Calculated properties

crystal, space group, case, theory, remark, result, experimental value
MgZnHgTe3, Imm2, +2% biaxial strain in the (001) plane, AM05, -, conduction-band effective mass 0.07 m_e, -
sulphotsumoite (Bi₃Te₂S), -, ε_biax = -1.6% in the (0001) plane, HSE06, doubtful: the gap is so narrow that the bands may be crossed or inverted, theoretical Eg^dir 0.229 eV, -
wurtzite InP, P63mc, -, r²SCAN, -, compression modulus 68 GPa, InP (F-43m): bulk modulus = 72.5 GPa
orthorhombic ordered SnS₁.₅Se₀.₅, "Ima2, No. 46", ε_biax = +2% in the (001) plane, PBE+D3, doubtful, reciprocal of the direction-averaged inverse hole effective mass 0.780 m_e, -